Computed values

* cubic Al2CuCo (Fm-3m), Ni_Cu, 1/8 substitution: WC mean density of states in a window of roughly ±0.4 eV centred on EF 0.520 states/eV per atom
* monoclinic Ni7IrGeSi7 (Pm): r2SCAN+rVV10 mean density of states in a window of roughly ±0.4 eV centred on EF 0.263 states/eV per atom
* cubic ordered In0.875Al0.125 (Fm-3m): HSE12s (remark: doubtful) mean density of states in a window of roughly ±0.4 eV centred on EF 0.536 states/eV per atom
* triclinic Sn3CuAu (P-1): HSEsol mean density of states in a window of roughly ±0.4 eV centred on EF 0.370 states/eV per atom
* tetragonal ordered W2.5Mo0.5Ni (P-4m2): PBEsol mean density of states in a window of roughly ±0.4 eV centred on EF 1.028 states/eV per atom, Hill shear modulus 132.3 GPa, E_VRH 345.3 GPa, second-order elastic constant C11 578.8 GPa, second-order elastic constant C12 149.9 GPa, second-order elastic constant C13 153.0 GPa
* LaRh2Zn3 (P6/mmm): HSE06 mean density of states in a window of roughly ±0.4 eV centred on EF 0.384 states/eV per atom
* monoclinic Bi4LaBa15Se8 (Pm): HISS mean density of states in a window of roughly ±0.4 eV centred on EF 0.580 states/eV per atom
* orthorhombic SnGa6AgCa2 (C222), Ba_Ca, 1/6 substitution: r2SCAN mean density of states in a window of roughly ±0.4 eV centred on EF 0.230 states/eV per atom
* tetragonal Al5NiCoRu3 (P4mm): PBEsol mean density of states in a window of roughly ±0.4 eV centred on EF 0.580 states/eV per atom
* Ta13W3 (Amm2), neutral H interstitial, 32-atom cell: r2SCAN mean density of states in a window of roughly ±0.4 eV centred on EF 1.029 states/eV per atom
* hexagonal SnRhMg2 (P63/mmc), Au_Rh, 1/8 substitution: BEEF-vdW mean density of states in a window of roughly ±0.4 eV centred on EF 0.308 states/eV per atom
* tetragonal Ru2LaGeP (I4mm): PBEsol mean density of states in a window of roughly ±0.4 eV centred on EF 0.429 states/eV per atom
* rhombohedral Ni3PtCa2 (R-3m), C_i[0], 24-atom supercell: HSE06 mean density of states in a window of roughly ±0.4 eV centred on EF 0.455 states/eV per atom
* tetragonal Ta4W5 (I4/mmm): PBEsol mean density of states in a window of roughly ±0.4 eV centred on EF 0.625 states/eV per atom
* tetragonal ordered Hf2Ge0.5Si0.5 (P4/mcc): r2SCAN mean density of states in a window of roughly ±0.4 eV centred on EF 0.395 states/eV per atom
* tetragonal ordered Mg3In0.75Ga0.25 (P4/mmm), Au_Mg (site 4 of 5), 1/48 substitution: r2SCAN+SOC mean density of states in a window of roughly ±0.4 eV centred on EF 0.350 states/eV per atom
* Au7In6Sn2 (R3), Ge substituting for In (11-fold site), 1 in 12: PBEsol mean density of states in a window of roughly ±0.4 eV centred on EF 0.373 states/eV per atom
* Ba2CuO3 (Immm): vdW-DF3-opt1 mean density of states in a window of roughly ±0.4 eV centred on EF 0.127 states/eV per atom
* B2 AlPd (Pm-3m), Bi_Pd, 1/16 substitution: MS-PBEl mean density of states in a window of roughly ±0.4 eV centred on EF 0.288 states/eV per atom
* β-SnLi (I41/amd), V_Sn[0] (site 1 of 2), 24-atom supercell: r2SCAN mean density of states in a window of roughly ±0.4 eV centred on EF 0.301 states/eV per atom
* Sr5Bi3 (P63/mcm), Ge substituting for Bi, 1 in 12: HSE06 mean density of states in a window of roughly ±0.4 eV centred on EF 0.226 states/eV per atom
* monoclinic Si4C3Ge (Pm): LDA mean density of states in a window of roughly ±0.4 eV centred on EF 0.098 states/eV per atom
* hexagonal Ni2Ir3La (P6/mmm): optB88-vdW mean density of states in a window of roughly ±0.4 eV centred on EF 0.940 states/eV per atom
* tetragonal YSi3 (I4/mmm): LDA mean density of states in a window of roughly ±0.4 eV centred on EF 0.370 states/eV per atom